Computed values

orthorhombic V8Au2AlSiB4 [Imm2, no. 44]; GGA-PBEsol; heat of formation -0.3 eV atom⁻¹
rhombohedral Cd2Al3InO8 [R-3m, no. 166]; GGA-PBEsol; heat of formation -2.2 eV atom⁻¹
tetragonal WMo4Rh5 [P4/mmm, no. 123]; GGA-PBEsol; heat of formation -0.2 eV atom⁻¹
SrNiAs2 [Cmcm]; GGA-PBEsol; heat of formation -0.8 eV atom⁻¹
orthorhombic BeCdSe2 [Pmc21, no. 26]; GGA-PBEsol; heat of formation -0.6 eV atom⁻¹
tetragonal Ti3Cu [P4/mmm, no. 123]; HSE (remark: doubtful: it includes the strain energy of another functional's geometry); heat of formation 0.0 eV atom⁻¹
SnPt3S2Se6 [Pm]; rVV10; heat of formation -0.4 eV atom⁻¹
hexagonal BaPdP [P-6m2, no. 187]; HSE (remark: doubtful: it includes the strain energy of another functional's geometry); heat of formation -1.1 eV atom⁻¹